{"formula": "Fe4IrCoSi2", "sg": "P-4m2", "case": "neutral antisite cobalt on the iridium sublattice, 32-atom supercell", "xc": "rVV10", "N(E) within ~0.4 eV of E_F [states/eV per atom]": 0.605, "spin polarization near the Fermi level [%]": -6.80, "cell spin magnetic moment [Bohr magnetons]": 39.08, "largest atomic spin magnetic moment [Bohr magnetons]": 2.662}
{"formula": "Rh2AgSn2", "case": "(100)-cut slab, film thickness ~11 Å, plane indexed on the ordered lattice, Pd replacing the outermost Rh atoms", "xc": "GGA-PBEsol", "N(E) within ~0.2 eV of E_F [states/eV per atom]": 0.507}
{"formula": "V2Au3", "sg": "P4/nmm", "case": "indium-for-gold substitution (site 2 of 3), substituted fraction x = 1/24", "xc": "GGA-PBEsol", "remark": "not the ground state; doubtful: the cells may be in different spin or electronic states, so their differences needn't come from the stated change", "substitution energy E_sub [eV]": 0.32}
{"formula": "Ni2CuSb", "sg": "Fm-3m", "xc": "r²SCAN", "a-axis length [Å]": 5.924}
{"formula": "Ni2SnTe2", "sg": "P63/mmc", "case": "sheet, 1 layer", "xc": "PBEsol+DMFT", "largest persistent d-electron local moment in the paramagnet [Bohr magnetons]": 0.047, "max. d-shell μ_inst [Bohr magnetons]": 0.977, "quasiparticle mass enhancement": 1.177}
{"formula": "dizirconium silicide (Zr2Si)", "sg": "I4/mmm", "case": "(1 0 0)-oriented surface, t_film = 3.9 Å", "xc": "r2SCAN+rVV10", "workfunction [eV]": 3.61}
{"formula": "Mg2Ru2P", "sg": "P4/mbm", "xc": "GGA-PBEsol", "incompressibility [GPa]": 143}
{"formula": "HfMn4As2", "sg": "P4_2/mnm", "xc": "rev-vdW-DF2", "N(E) within ~0.4 eV of E_F [states/eV per atom]": 1.028, "spin polarization near the Fermi level [%]": 6.01, "largest atomic spin magnetic moment [Bohr magnetons]": 0.127}
{"formula": "Ag2Cu", "sg": "P3m1", "case": "Zn substituting for Ag (site 3 of 6), 1 in 24", "xc": "PET-OMAD-S (machine-learned potential)", "substitution energy E_sub [eV]": -0.22}
{"formula": "CrPS3Te", "case": "nanosheet", "xc": "r²SCAN", "CBM depth below vacuum [eV]": 5.18}
{"formula": "HMnCl3", "sg": "P-1", "xc": "rVV10", "remark": "not the ground state", "incompressibility [GPa]": 18}
{"formula": "CaLa2InO", "sg": "P2/m", "case": "iron-for-indium substitution, substituted fraction x = 1/6", "xc": "HSE", "N(E) within ~0.4 eV of E_F [states/eV per atom]": 0.395, "spin polarization near the Fermi level [%]": -3.63, "cell spin magnetic moment [Bohr magnetons]": 2.42, "largest atomic spin magnetic moment [Bohr magnetons]": 3.633}
{"formula": "SrPtZn(11-20) slab", "sg": "P-6m2", "case": "t_film = 6.5 Å", "xc": "r²SCAN", "workfunction [eV]": 3.28}
{"formula": "Sc6RuGa2(10-10) slab", "sg": "P-62m", "case": "t_film = 6.6 Å", "xc": "DFT-LDA", "workfunction [eV]": 3.01}
{"formula": "Ta5Pt3", "sg": "Cmmm", "xc": "MACE-MPA-0 (machine-learned potential)", "polycrystalline shear modulus in the Voigt-Reuss-Hill approximation [GPa]": 58.04, "Young's modulus E in the Hill approximation [GPa]": 160.5, "Hill-averaged Poisson ratio": 0.383, "polycrystalline longitudinal elastic wave velocity v_l [km/s]": 4.076, "shear sound speed (polycrystalline) [km/s]": 1.776, "θ_D^el [K]": 233.1}
{"formula": "D019 Ni3In", "case": "antimony-for-indium substitution, substituted fraction x = 1/6", "xc": "HSE", "remark": "doubtful", "cell spin magnetic moment [Bohr magnetons]": 9.2}
{"formula": "LaCeIr2Ga6", "sg": "Amm2", "xc": "SCAN", "N(E) within ~0.4 eV of E_F [states/eV per atom]": 1.128}
{"formula": "Zr2ZnSi", "sg": "Amm2", "xc": "r²SCAN", "N(E) within ~0.2 eV of E_F [states/eV per atom]": 0.560, "avg. Fermi velocity v_F [10⁵ m/s]": 4.151}
{"formula": "CsHF", "sg": "C2/m", "case": "potassium-for-cesium substitution, substituted fraction x = 1/8", "xc": "SOGGA", "theoretical largest gap near E_F [eV]": 5.623, "theoretical HOMO-LUMO gap [eV]": 5.623}
{"formula": "Sn3PtS8", "sg": "P2/m", "case": "nanosheet, 1-layer slab", "xc": "MS-PBEl", "IP [eV]": 6.47}
{"formula": "La6AlSb2(10-10) slab", "sg": "P-62m", "case": "t_film = 7.3 Å", "xc": "HSE12", "remark": "doubtful: it includes the strain energy of another functional's geometry", "E_surf [J m-2]": 0.83}
{"formula": "In6TeSeF14", "sg": "Cm", "xc": "DFT-LDA", "theoretical electronic band gap [eV]": 2.15}
{"formula": "titanium monoselenide (TiSe)", "sg": "Pnma", "case": "(1 1 0)-oriented surface, t_film = 9.0 Å", "xc": "DFT-LDA", "N(E) within ~0.2 eV of E_F [states/eV per atom]": 1.010}
{"formula": "MgSc2Ir(1 1 0) slab", "sg": "P4/mmm", "case": "t_film = 8.8 Å", "xc": "r2SCAN+SOC", "N(E) within ~0.2 eV of E_F [states/eV per atom]": 0.696}
{"formula": "Ba2Sr6Au(1 1 1) slab", "sg": "Fm-3m", "case": "t_film = 14.1 Å", "xc": "GGA-PBEsol", "remark": "doubtful", "N(E) within ~0.2 eV of E_F [states/eV per atom]": 1.296}
{"formula": "LaNi6Si4", "sg": "P-6m2", "xc": "optPBE-vdW", "N(E) within ~0.4 eV of E_F [states/eV per atom]": 0.571}
{"formula": "LaCuO3(0 1 0) slab", "sg": "Ama2", "case": "t_film = 12.7 Å", "xc": "r²SCAN", "IP [eV]": 4.86}
{"formula": "Zr2Fe3Si(10-10) slab", "sg": "P6_3/mmc", "case": "t_film = 12.8 Å", "xc": "MACE-MPA-0 (machine-learned potential)", "E_surf [J m-2]": 2.35}
{"formula": "Pd10CdNi", "sg": "C2/m", "xc": "r²SCAN", "N(E) within ~0.4 eV of E_F [states/eV per atom]": 1.071, "spin polarization near the Fermi level [%]": -30.16, "polycrystalline shear modulus in the Voigt-Reuss-Hill approximation [GPa]": 53.20, "Young's modulus E in the Hill approximation [GPa]": 144.6, "largest atomic spin magnetic moment [Bohr magnetons]": 1.302, "alloy formation enthalpy from the C2/m parent compounds Pd5Ni and Pd5Cd [meV per atom]": 2.598}
{"formula": "RuSbAs(0 0 1) slab", "sg": "P2_1/c", "case": "t_film = 11.4 Å", "xc": "HSE", "workfunction [eV]": 4.78}
{"formula": "K2PbSn2Se4", "sg": "C2/m", "case": "(010) surface, 6.2 Å film", "xc": "HSE", "CBM depth below vacuum [eV]": 3.10}
{"formula": "TiMn2Ga5(1 0 0) slab", "sg": "I4/mmm", "case": "t_film = 9.5 Å", "xc": "GGA-PBEsol", "N(E) within ~0.2 eV of E_F [states/eV per atom]": 0.556, "spin polarization near the Fermi level [%]": -8.48, "largest atomic spin magnetic moment [Bohr magnetons]": 3.152}